Relaxed structures from a DFT study of Cd on Si's site at the perfect screw dislocation in Si (Fd-3m)

They can include metastable forms and reference structures, such as a clean host or a free molecule. Learned potentials proposed many of the starting structures, and made any amorphous part.

The defect in the dipole's cell (CdSi575, charge -1, net moment 1 μB), relaxed in r2SCAN:
576
Lattice="20.3435 -18.8596 1.9249 19.8426 18.8596 -1.9245 0 0 15.3992" pbc="T T T"
Si 28.891 9.814 -0.95
Si 13.285 8.965 -0.691
Si 26.654 9.081 -0.729
Si 13.281 6.61 -0.627
Si 15.505 9.771 -0.55
Si 24.412 13.01 -0.569
Si 17.763 5.875 -0.461
Si 24.435 5.932 -0.53
Si 19.973 9.04 -0.49
Si 22.195 9.845 -0.531
Si 15.504 12.129 -0.514
Si 22.189 12.203 -0.478
Si 19.981 6.683 -0.449
Si 17.723 12.933 -0.438
Si 17.791 3.521 -0.323
Si 17.7 15.289 -0.303
Si 19.912 16.105 -0.283
Si 13.57 -0.454 0.046
Si 15.735 0.362 -0.032
Si 39.045 0.38 0.026
Si 19.847 18.457 -0.033
Si 5.597 0.442 0.084
Si 28.791 0.515 0.33
Si 13.506 -2.813 0.357
Si 26.758 -2.696 0.428
Si 5.488 2.787 0.359
Si 34.519 3.462 0.401
Si 32.3 2.638 0.53
Si 11.321 -3.702 0.644
Si 7.72 3.511 0.606
Si 11.308 -6.021 0.719
Si 7.713 5.887 0.698
Si 29.131 -6.691 0.808
Si 30.015 6.666 0.854
Si 30.023 9.026 0.926
Si 9.056 -6.686 1.047
Si 9.927 6.658 1.044
Si 9.927 9.023 0.96
Si 31.371 -5.988 1.139
Si 31.315 -3.671 1.186
Si 27.744 3.696 1.247
Si 27.759 6.012 1.171
Si 12.164 9.765 1.192
Si 25.546 9.851 1.246
Si 12.204 2.678 1.346
Si 14.411 5.843 1.344
Si 25.545 12.215 1.306
Si 6.764 -2.665 1.382
Si 16.633 6.645 1.439
Si 23.323 6.709 1.408
Si 16.626 9.002 1.392
Si 23.318 9.066 1.377
Si 18.847 9.806 1.435
Si 14.385 12.911 1.401
Si 4.545 -3.487 1.506
Si 25.561 2.8 1.526
Si 14.426 3.485 1.489
Si 21.104 5.904 1.483
Si 18.839 12.162 1.481
Si 21.057 12.968 1.47
Si 33.515 -2.835 1.566
Si 10.286 -0.55 1.602
Si 18.915 2.735 1.635
Si 21.127 3.548 1.614
Si 21.029 15.322 1.612
Si 25.497 0.444 1.838
Si 33.418 -0.485 1.866
Si 23.334 -0.379 1.906
Si 35.659 0.338 1.94
Si 2.196 0.417 1.913
Si 12.405 0.354 1.88
Si 18.988 0.384 1.9
Si 16.782 -0.433 1.95
Si 6.676 -0.339 2.03
Si 19.154 -16.127 2.189
Si 21.366 -15.311 2.206
Si 21.281 -3.538 2.198
Si 16.832 -2.786 2.18
Si 23.493 -2.722 2.235
Si 21.347 -12.956 2.333
Si 19.091 -6.703 2.332
Si 21.309 -5.893 2.338
Si 14.62 -3.591 2.287
Si 35.646 2.691 2.276
Si 4.364 3.579 2.284
Si 16.88 -12.225 2.376
Si 23.564 -12.151 2.405
Si 16.876 -9.866 2.424
Si 23.564 -9.795 2.432
Si 19.098 -9.06 2.378
Si 14.633 -5.946 2.418
Si 27.901 -3.484 2.365
Si 14.657 -13.032 2.47
Si 25.788 -6.633 2.489
Si 10.155 -2.774 2.511
Si 12.414 -9.092 2.625
Si 25.781 -8.987 2.566
Si 12.418 -6.744 2.631
Si 28.01 -5.831 2.644
Si 31.151 3.473 2.576
Si 8.814 2.869 2.652
Si 31.153 5.84 2.704
Si 8.711 0.563 2.931
Si 28.798 0.586 2.877
Si 28.894 9.825 2.905
Si 7.936 -5.868 3.039
Si 11.06 5.852 3.037
Si 32.512 -6.744 3.109
Si 28.89 2.892 3.091
Si 26.663 9.072 3.149
Si 7.948 -3.498 3.157
Cd 30.2 -2.692 3.242
Si 11.062 3.485 3.179
Si 13.286 6.635 3.227
Si 26.663 6.715 3.163
Si 13.279 8.996 3.165
Si 24.439 5.932 3.33
Si 15.506 9.78 3.302
Si 22.192 9.838 3.317
Si 15.501 12.137 3.339
Si 24.409 13 3.27
Si 17.757 5.868 3.386
Si 19.977 6.677 3.397
Si 19.971 9.033 3.358
Si 22.187 12.196 3.368
Si 17.719 12.941 3.415
Si 34.708 -3.593 3.466
Si 3.395 -2.717 3.488
Si 15.564 2.696 3.47
Si 17.78 3.511 3.522
Si 24.456 3.579 3.454
Si 36.922 -2.787 3.56
Si 22.246 2.767 3.559
Si 17.695 15.297 3.552
Si 19.906 16.108 3.571
Si 26.759 -0.334 3.704
Si 3.242 -0.377 3.826
Si 36.865 -0.434 3.803
Si 15.606 0.354 3.825
Si 22.294 0.416 3.824
Si 39.074 0.383 3.846
Si 19.83 18.459 3.839
Si 13.38 -0.461 3.928
Si 20.104 -0.403 3.852
Si 5.407 0.438 3.901
Si 32.457 0.356 3.926
Si 22.497 -16.092 4.104
Si 18.023 -15.354 4.146
Si 17.954 -3.572 4.119
Si 20.164 -2.755 4.094
Si 24.665 -3.477 4.218
Si 13.49 -2.805 4.205
Si 5.475 2.797 4.209
Si 18.005 -12.994 4.28
Si 24.694 -12.925 4.332
Si 20.226 -12.183 4.267
Si 20.224 -9.824 4.305
Si 22.447 -9.015 4.342
Si 15.757 -6.729 4.329
Si 22.448 -6.655 4.286
Si 17.975 -5.926 4.251
Si 26.905 -2.666 4.277
Si 34.526 3.499 4.26
Si 13.539 -12.244 4.441
Si 15.758 -9.085 4.364
Si 24.672 -5.841 4.374
Si 30.314 -0.395 4.373
Si 32.312 2.687 4.41
Si 26.918 -12.137 4.5
Si 13.54 -9.891 4.503
Si 26.923 -9.779 4.507
Si 11.259 -3.528 4.457
Si 7.66 3.689 4.491
Si 11.266 -5.903 4.555
Si 7.674 6.009 4.562
Si 29.151 -9.003 4.744
Si 29.161 -6.632 4.65
Si 30.021 6.646 4.696
Si 9.933 9.042 4.803
Si 30.02 9.01 4.769
Si 9.051 -6.671 4.905
Si 9.924 6.681 4.884
Si 31.418 -5.967 5.013
Si 27.803 5.884 5.043
Si 27.811 3.512 5.146
Si 12.166 9.78 5.067
Si 25.531 9.872 5.092
Si 31.566 -3.65 5.181
Si 6.772 -2.696 5.201
Si 12.214 2.648 5.223
Si 14.41 5.83 5.19
Si 16.628 8.998 5.24
Si 23.312 9.067 5.228
Si 25.531 12.226 5.159
Si 4.551 -3.503 5.343
Si 14.434 3.467 5.341
Si 21.097 5.906 5.331
Si 16.632 6.639 5.289
Si 23.315 6.71 5.258
Si 18.85 9.805 5.284
Si 18.845 12.163 5.328
Si 14.387 12.917 5.262
Si 21.065 12.972 5.318
Si 25.58 2.784 5.38
Si 33.698 -2.798 5.455
Si 8.691 0.533 5.451
Si 18.907 2.735 5.48
Si 21.118 3.551 5.459
Si 21.041 15.329 5.458
Si 6.572 -0.371 5.734
Si 33.668 -0.436 5.737
Si 18.968 0.383 5.723
Si 25.691 0.44 5.655
Si 16.779 -0.438 5.751
Si 23.465 -0.373 5.754
Si 2.195 0.415 5.811
Si 35.831 0.372 5.792
Si 12.301 0.322 5.874
Si 19.165 -16.125 6.032
Si 21.378 -15.314 6.05
Si 21.296 -3.529 6.048
Si 16.825 -2.788 6.018
Si 14.615 -3.597 6.13
Si 23.515 -2.716 6.088
Si 35.682 2.712 6.117
Si 4.36 3.576 6.139
Si 21.358 -12.957 6.179
Si 16.888 -12.208 6.229
Si 19.104 -9.048 6.229
Si 19.099 -6.693 6.184
Si 21.319 -5.885 6.188
Si 14.668 -13.007 6.331
Si 23.577 -12.15 6.253
Si 16.883 -9.852 6.275
Si 23.574 -9.793 6.281
Si 25.802 -6.64 6.337
Si 14.632 -5.952 6.258
Si 28.051 -3.484 6.347
Si 12.408 -9.093 6.446
Si 25.802 -9.005 6.409
Si 12.409 -6.735 6.432
Si 8.822 2.756 6.357
Si 28.029 -5.848 6.518
Si 10.162 -2.884 6.503
Si 31.129 3.476 6.45
Si 31.137 5.845 6.564
Si 28.891 9.812 6.748
Si 10.267 -0.578 6.779
Si 30.371 -0.534 6.785
Si 7.918 -5.864 6.897
Si 30.295 -2.859 6.94
Si 11.043 5.85 6.875
Si 32.505 -6.724 6.994
Si 7.916 -3.498 7.035
Si 11.03 3.481 6.998
Si 26.651 6.726 6.966
Si 13.288 8.96 7.006
Si 26.655 9.074 6.972
Si 28.917 2.756 7.094
Si 13.282 6.606 7.071
Si 24.413 13.009 7.131
Si 17.763 5.875 7.238
Si 24.437 5.925 7.171
Si 19.982 6.682 7.25
Si 19.974 9.039 7.21
Si 15.506 9.77 7.151
Si 22.195 9.845 7.168
Si 15.506 12.128 7.187
Si 22.189 12.204 7.222
Si 3.415 -2.72 7.33
Si 15.581 2.7 7.326
Si 24.45 3.57 7.297
Si 17.725 12.933 7.264
Si 34.773 -3.59 7.361
Si 36.964 -2.78 7.448
Si 22.237 2.766 7.399
Si 17.79 3.52 7.375
Si 17.728 15.288 7.417
Si 19.93 16.106 7.427
Si 32.419 0.339 7.629
Si 22.285 0.412 7.626
Si 13.569 -0.456 7.745
Si 3.371 -0.376 7.684
Si 20.079 -0.404 7.677
Si 26.671 -0.368 7.703
Si 36.88 -0.429 7.703
Si 15.734 0.359 7.664
Si 39.067 0.39 7.722
Si 19.854 18.458 7.668
Si 5.596 0.441 7.782
Si 20.155 -2.755 7.934
Si 22.491 -16.09 7.964
Si 18.047 -15.333 7.991
Si 17.943 -3.566 7.964
Si 18.02 -12.98 8.126
Si 20.237 -12.176 8.112
Si 22.445 -6.66 8.135
Si 17.968 -5.922 8.099
Si 24.657 -3.5 8.067
Si 13.501 -2.815 8.054
Si 28.772 0.553 8.062
Si 5.488 2.786 8.057
Si 34.532 3.479 8.102
Si 24.694 -12.927 8.19
Si 20.23 -9.821 8.151
Si 15.754 -9.083 8.214
Si 22.451 -9.016 8.189
Si 15.748 -6.726 8.18
Si 24.668 -5.858 8.221
Si 26.885 -2.697 8.184
Si 32.314 2.663 8.237
Si 13.527 -12.231 8.294
Si 11.318 -3.704 8.341
Si 7.719 3.51 8.304
Si 26.909 -12.124 8.398
Si 13.525 -9.867 8.351
Si 26.915 -9.773 8.385
Si 11.307 -6.023 8.418
Si 7.713 5.885 8.396
Si 29.153 -6.662 8.515
Si 29.151 -9.026 8.603
Si 30.015 6.668 8.554
Si 30.022 9.026 8.625
Si 9.055 -6.689 8.746
Si 9.928 6.653 8.741
Si 9.928 9.017 8.656
Si 31.368 -5.894 8.875
Si 27.761 6.007 8.879
Si 12.165 9.757 8.884
Si 25.546 9.85 8.945
Si 31.357 -3.517 8.981
Si 12.203 2.676 9.043
Si 27.75 3.688 8.957
Si 14.413 5.832 9.038
Si 25.546 12.214 9.006
Si 6.763 -2.665 9.081
Si 16.632 6.643 9.138
Si 23.323 6.708 9.105
Si 16.627 9 9.092
Si 23.318 9.065 9.076
Si 18.848 9.804 9.135
Si 14.381 12.91 9.1
Si 4.545 -3.487 9.206
Si 25.565 2.793 9.229
Si 14.427 3.477 9.186
Si 21.103 5.903 9.182
Si 18.84 12.16 9.183
Si 21.057 12.968 9.171
Si 33.592 -2.801 9.255
Si 10.284 -0.551 9.301
Si 18.913 2.734 9.334
Si 21.125 3.547 9.311
Si 21.037 15.322 9.322
Si 25.496 0.433 9.535
Si 33.493 -0.457 9.558
Si 16.779 -0.433 9.648
Si 23.331 -0.38 9.608
Si 2.2 0.417 9.614
Si 12.404 0.352 9.579
Si 18.985 0.384 9.596
Si 35.712 0.361 9.637
Si 6.674 -0.34 9.73
Si 19.163 -16.118 9.888
Si 21.373 -15.303 9.905
Si 21.28 -3.54 9.89
Si 16.825 -2.787 9.873
Si 23.492 -2.724 9.926
Si 21.353 -12.949 10.032
Si 19.091 -6.701 10.03
Si 21.309 -5.894 10.034
Si 14.615 -3.592 9.984
Si 35.66 2.706 9.977
Si 4.363 3.575 9.984
Si 16.886 -12.217 10.076
Si 23.57 -12.146 10.104
Si 16.879 -9.861 10.122
Si 23.571 -9.788 10.132
Si 19.101 -9.057 10.076
Si 14.632 -5.946 10.116
Si 14.663 -13.02 10.17
Si 25.794 -6.624 10.195
Si 28.043 -3.489 10.242
Si 10.155 -2.775 10.21
Si 12.414 -9.092 10.324
Si 25.79 -8.98 10.265
Si 12.417 -6.744 10.33
Si 31.153 3.484 10.276
Si 28.031 -5.858 10.376
Si 8.813 2.866 10.351
Si 31.151 5.848 10.406
Si 8.71 0.56 10.63
Si 28.785 0.572 10.552
Si 28.893 9.827 10.605
Si 7.936 -5.868 10.738
Si 11.06 5.846 10.734
Si 32.51 -6.752 10.796
Si 28.901 2.878 10.806
Si 13.285 8.975 10.849
Si 7.947 -3.499 10.856
Si 30.248 -2.768 10.916
Si 11.062 3.481 10.876
Si 13.289 6.619 10.919
Si 26.661 6.717 10.865
Si 26.662 9.074 10.85
Si 24.437 5.934 11.028
Si 15.504 9.778 11.001
Si 22.192 9.838 11.016
Si 15.497 12.136 11.038
Si 24.41 13.001 10.969
Si 17.756 5.867 11.085
Si 19.976 6.676 11.096
Si 19.971 9.032 11.058
Si 22.188 12.195 11.068
Si 17.716 12.939 11.115
Si 34.713 -3.594 11.172
Si 3.4 -2.718 11.192
Si 15.563 2.694 11.17
Si 17.779 3.511 11.221
Si 24.452 3.58 11.15
Si 36.927 -2.787 11.269
Si 22.242 2.769 11.257
Si 17.688 15.294 11.259
Si 19.901 16.106 11.277
Si 26.749 -0.336 11.419
Si 3.24 -0.378 11.529
Si 20.097 -0.402 11.549
Si 36.88 -0.434 11.508
Si 15.605 0.353 11.525
Si 22.286 0.419 11.521
Si 39.085 0.383 11.55
Si 19.827 18.455 11.547
Si 13.379 -0.461 11.627
Si 5.406 0.436 11.603
Si 32.491 0.352 11.592
Si 22.497 -16.093 11.804
Si 18.034 -15.345 11.847
Si 17.941 -3.572 11.811
Si 20.147 -2.756 11.779
Si 17.972 -5.927 11.948
Si 24.626 -3.488 11.913
Si 13.49 -2.805 11.905
Si 30.37 -0.555 11.86
Si 5.473 2.794 11.91
Si 18.01 -12.988 11.98
Si 24.69 -12.931 12.031
Si 20.23 -12.181 11.966
Si 20.223 -9.824 12.004
Si 22.445 -9.018 12.041
Si 15.755 -6.729 12.029
Si 22.436 -6.66 11.985
Si 26.846 -2.671 12.018
Si 34.518 3.484 11.963
Si 13.539 -12.243 12.141
Si 15.758 -9.086 12.063
Si 24.657 -5.85 12.074
Si 32.295 2.679 12.11
Si 26.912 -12.15 12.199
Si 13.539 -9.89 12.203
Si 26.912 -9.795 12.207
Si 11.259 -3.528 12.157
Si 7.658 3.683 12.191
Si 11.267 -5.903 12.255
Si 7.67 6.001 12.262
Si 29.145 -6.687 12.368
Si 30.018 6.651 12.398
Si 29.141 -9.045 12.45
Si 9.929 9.018 12.507
Si 30.02 9.014 12.47
Si 9.052 -6.669 12.605
Si 9.922 6.663 12.585
Si 31.398 -6.029 12.704
Si 27.801 5.888 12.746
Si 12.168 9.742 12.746
Si 31.402 -3.708 12.769
Si 25.53 9.877 12.791
Si 6.776 -2.696 12.903
Si 12.214 2.648 12.923
Si 27.81 3.513 12.851
Si 14.409 5.83 12.89
Si 16.627 8.998 12.939
Si 23.312 9.068 12.926
Si 25.531 12.229 12.858
Si 4.556 -3.502 13.045
Si 14.434 3.468 13.042
Si 21.095 5.907 13.031
Si 16.632 6.639 12.988
Si 23.313 6.712 12.956
Si 18.849 9.805 12.983
Si 18.844 12.162 13.027
Si 14.375 12.909 12.96
Si 21.064 12.971 13.017
Si 33.586 -2.82 13.1
Si 25.573 2.794 13.078
Si 8.691 0.533 13.152
Si 18.905 2.736 13.179
Si 21.116 3.553 13.159
Si 21.041 15.328 13.159
Si 33.653 -0.462 13.424
Si 6.573 -0.372 13.435
Si 18.965 0.384 13.423
Si 25.675 0.453 13.36
Si 16.777 -0.437 13.452
Si 23.45 -0.368 13.451
Si 2.192 0.412 13.515
Si 35.82 0.354 13.489
Si 12.302 0.323 13.574
Si 19.167 -16.126 13.733
Si 21.258 -3.534 13.733
Si 16.825 -2.788 13.719
Si 21.378 -15.316 13.751
Si 14.615 -3.596 13.831
Si 23.46 -2.715 13.765
Si 35.672 2.696 13.818
Si 4.356 3.57 13.84
Si 21.355 -12.961 13.88
Si 16.883 -12.216 13.928
Si 19.098 -9.054 13.929
Si 19.09 -6.698 13.883
Si 21.307 -5.89 13.886
Si 14.661 -13.018 14.031
Si 23.573 -12.157 13.954
Si 16.878 -9.859 13.975
Si 23.565 -9.802 13.981
Si 25.779 -6.658 14.036
Si 14.632 -5.951 13.958
Si 12.408 -9.092 14.147
Si 25.791 -9.019 14.109
Si 12.409 -6.734 14.132
Si 27.984 -3.506 14.051
Si 8.823 2.756 14.059
Si 28.002 -5.873 14.217
Si 10.166 -2.883 14.205
Si 31.119 3.474 14.152
Si 31.134 5.845 14.263
Si 30.352 -0.604 14.386
Si 10.268 -0.577 14.48
Si 7.919 -5.863 14.597
Si 30.236 -2.919 14.603
Si 11.043 5.848 14.58
Si 32.515 -6.778 14.67
Si 7.919 -3.498 14.737
Si 11.031 3.48 14.7
Si 26.648 6.736 14.663
Si 28.913 2.74 14.796
Si 34.682 -3.595 15.038
Si 3.415 -2.72 15.03
Si 15.581 2.704 15.029
Si 24.446 3.578 14.997
Si 36.901 -2.79 15.13
Si 22.235 2.769 15.098
Si 32.38 0.304 15.298
Si 22.281 0.417 15.329
Si 3.372 -0.376 15.386
Si 20.077 -0.403 15.377
Si 26.656 -0.355 15.397
Si 36.851 -0.44 15.41
Si 20.153 -2.754 15.638
Si 22.488 -16.094 15.666
Si 18.039 -15.344 15.691
Si 17.942 -3.567 15.666
Si 24.57 -3.513 15.73
Si 18.013 -12.99 15.827
Si 20.23 -12.184 15.812
Si 22.431 -6.67 15.834
Si 17.966 -5.923 15.8
Si 24.688 -12.934 15.891
Si 20.221 -9.829 15.852
Si 15.752 -9.085 15.915
Si 22.441 -9.025 15.89
Si 15.747 -6.728 15.881
Si 24.649 -5.868 15.918
Si 13.524 -12.235 15.994
Si 26.903 -12.135 16.098
Si 13.524 -9.87 16.051
Si 26.903 -9.787 16.085
Si 29.138 -9.047 16.302
